Computed values

We ran r2SCAN on the 13 O atoms (those within 4 Å of the defect) at interstitial H (charge -1; as H on metal; nearest metals In at 1.8 Å, Ga at 2.1 Å, Ga at 2.6 Å, Ga at 2.8 Å and Ga at 2.8 Å) in a-InGaZnO$_{4}$ obtained at a quenching rate of 3 K ps⁻¹ (remark: not checked against measurements; a learned potential made the glass; usually not the lowest form at this charge; includes a lasting rearrangement of the glass; without the cell's charged background, about 0.2 eV higher per unit of positive charge) and found that its average defect-induced change in the initial-state O 1s binding energy of the same atoms is -0.13 eV.
When aniline adsorbed on α-quartz SiO2(0001) with 9.7 geminal silanols per nm² (coverage 0.70 per nm², intact) is calculated with rev-vdW-DF2//r2SCAN+rVV10 (remark: the same calculation in r2SCAN+rVV10 missed its lab check), the adsorption energy (negative if bound) is -0.63 eV.